Bi<sub>2</sub>BrDyO<sub>4</sub> [P4/mmm] was studied in DFT-r2SCAN, where its occupation n_5d per Dy atom equals 1.1, its Dy 5d-band center vs. VBM (occupied states) equals -3.06 eV, its occupation n_6s per Bi atom equals 1.7, its Bi 6s-band center vs. VBM (occupied states) equals -8.31 eV, its occupation n_6p per Bi atom equals 1.4 and its Bi 6p-band center vs. VBM (occupied states) equals -3.49 eV.
C<sub>6</sub>Cs<sub>2</sub>FeN<sub>6</sub>Yb [Fm-3m] was studied in DFT-r2SCAN, where its occupation n_3d per Fe atom equals 6.8, its Fe 3d-band center vs. VBM (occupied states) equals -4.73 eV, its occupation n_2p per C atom equals 2.4, its C 2p-band center vs. VBM (occupied states) equals -7.03 eV, its occupation n_2p per N atom equals 3.7 and its N 2p-band center vs. VBM (occupied states) equals -6.78 eV.
Within DFT-r2SCAN, IrSe<sub>2</sub>Y<sub>3</sub> [Fddd] is found to have an occupation n_4d per Y atom of 2.0, an E<sub>F</sub>-referenced center of mass of the occupied Y 4d partial DOS of -3.10 eV, an occupation n_5d per Ir atom of 8.2, an E<sub>F</sub>-referenced center of mass of the occupied Ir 5d partial DOS of -2.60 eV, an occupation n_4p per Se atom of 4.7 and an E<sub>F</sub>-referenced center of mass of the occupied Se 4p partial DOS of -4.24 eV.
AuS<sub>2</sub>Sc [C2/c] was studied in DFT-r2SCAN, where its occupation n_5d per Au atom equals 9.6, its Au 5d-band center vs. VBM (occupied states) equals -2.84 eV, its occupation n_3d per Sc atom equals 1.6, its occupation n_3p per S atom equals 4.8 and its S 3p-band center vs. VBM (occupied states) equals -2.96 eV.
Within r2SCAN+U, FeSn2V3(PO4)6 [P1] is found to have an occupation n_3d per Fe atom of 5.6, a Fe 3d-band center vs. VBM (occupied states) of -7.12 eV, an occupation n_5s per Sn atom of 1.8, a Sn 5s-band center vs. VBM (occupied states) of -4.12 eV, an occupation n_5p per Sn atom of 0.9 and a Sn 5p-band center vs. VBM (occupied states) of -4.27 eV.
Within DFT-r2SCAN, Hf2Pd2InSb [I-42d] is found to have an occupation n_5d per Hf atom of 2.9, a Hf 5d-band center vs. VBM (occupied states) of -2.36 eV, an occupation n_4d per Pd atom of 9.1, a Pd 4d-band center vs. VBM (occupied states) of -4.17 eV, an occupation n_5s per In atom of 1.1 and an In 5s-band center vs. VBM (occupied states) of -5.93 eV.
GdO<sub>2</sub>Rb [R-3m] was studied in DFT-r2SCAN, where its occupation n_4p per Rb atom equals 5.9, its Rb 4p-band center vs. VBM (occupied states) equals -10.17 eV, its occupation n_5d per Gd atom equals 1.2, its Gd 5d-band center vs. VBM (occupied states) equals -1.73 eV, its occupation n_4f per Gd atom equals 7.1 and its Gd 4f-band center vs. VBM (occupied states) equals -2.04 eV.
Within DFT-r2SCAN, bismuth(III) phosphate (BiPO<sub>4</sub>) [I4<sub>1</sub>/amd] is found to have an occupation n_6s per Bi atom of 1.9, a Bi 6s-band center vs. VBM (occupied states) of -7.37 eV, an occupation n_6p per Bi atom of 1.1, a Bi 6p-band center vs. VBM (occupied states) of -4.49 eV, an occupation n_3p per P atom of 1.0 and a P 3p-band center vs. VBM (occupied states) of -4.89 eV.